Formula & Case & Method & Remark & Result \\
\hline
N vacancy plus H close to the interface between Al$_2$O$_3$ and the (0001) face of GaN & Al$_2$O$_3$/GaN interface 2, nitrogen-polar (000$\bar{1}$) orientation of the GaN, 6.2 Å into the GaN & HISS & one site in one model; a metastable level in HSE06; the passivant doesn't stay bonded at the defect; the same calculation in HSE06 missed its lab check & E(+2/+1) − E$_V$, with E$_V$ of GaN 2.90 eV \\
N vacancy close to the GaN(1$\bar{1}$00)/Si$_3$N$_4$ interface & 1.3 Å deep in the a-Si$_3$N$_4$ layer measured from interface 2, bonded to 3 Si & r²SCAN & one site in one model; a metastable level in HSE06; the glass itself may hold the carrier; the defect moves or rebonds away from this site; not converged with the cell's size; the same calculation in HSE06 missed its lab check & E(+3/+2) − E$_V$, with E$_V$ of GaN 1.37 eV; E(+2/+1) − E$_V$, with E$_V$ of GaN 1.36 eV \\